DFT results

ordered WSe0.25Te1.75 (P3m1, no. 156)
functional: PBEsol
remark: doubtful
hole mass (harmonic mean over directions): 1.268 m_e

cerium copper germanide CeCu2Ge2 (I4/mmm, no. 139)
functional: AM05
magnetic moment: 0.08 μB/atom

In4N3Cl3 (Cm, no. 8)
functional: PBEsol
lattice constant a: 14.39 Å
lattice constant b: 3.782 Å
lattice constant c: 7.814 Å
density: 4.900 g/cm³
mean distance to the nearest neighbour: 2.214 Å
β of the conventional cell: 104.5 °

tantalum tungsten carbide Ta5WC6 (Cmmm, no. 65)
functional: PBE
volume: 11.1 Å³/atom

ordered AlP0.5As0.5 (P-4m2, no. 115)
functional: HSE06
calculated smallest direct gap: 2.186 eV

vanadium nickel silicide VNiSi (F-43m, no. 216), (111)-plane biaxial strain: +4.5%
functional: PBEsol
volume: 14.0 Å³/atom

Nb2S5 (Cmmm)
functional: PBE
volume: 24.8 Å³/atom

ruthenium silver aluminum arsenide Ru2Ag2AlAs (P4mm, no. 99)
functional: PET-OMAD-S (machine-learned potential)
elastic constant C11: 179.5 GPa
elastic constant C12: 58.60 GPa
elastic constant C13: 107.2 GPa
elastic constant C33: 204.3 GPa
elastic constant C44: -48.87 GPa

galena (PbS), pressurized to 3 GPa
functional: GW (G0W0@PBE)
calculated smallest direct gap: 0.543 eV
measured: PbS (rocksalt, Fm-3m) at ambient pressure: smallest direct gap 0.41 eV (300 K, direct)

titanium vanadium oxide TiVO4 (Cmmm, no. 65)
functional: PBE
formation energy: -2.67 eV/atom

InSbPAs (Pmm2, no. 25), constrained to the InGaPAs lattice
functional: PBE+SOC
calculated band gap: 0.00 eV

aluminum chloride AlCl3 (C2/m, no. 12), (001)-plane biaxial strain: +2%
functional: HSE06
calculated smallest direct gap: 6.667 eV

CoCu (P3m1)
functional: WC
density of states within about 0.2 eV of the Fermi level: 0.713 states/eV per atom
spin polarisation near the Fermi level: -51.85 %
largest spin moment on one atom: 1.649 μB

hexagonal close-packed Ti, (0001)-plane biaxial strain: +1%
functional: PBEsol
density of states within about 0.2 eV of the Fermi level: 1.061 states/eV per atom
mean Fermi velocity: 2.758 10⁵ m/s
energy relative to the unstrained cell: 0.934 meV/atom
mean in-plane stress, positive in tension: 2.010 GPa

thorium antimonide Th5Sb3 (P63/mcm, no. 193)
functional: r²SCAN
density of states within about 0.4 eV of the Fermi level: 1.026 states/eV per atom

orthorhombic RuB2, [001] axis strained uniaxially by -1%
functional: AM05
density of states within about 0.2 eV of the Fermi level: 0.215 states/eV per atom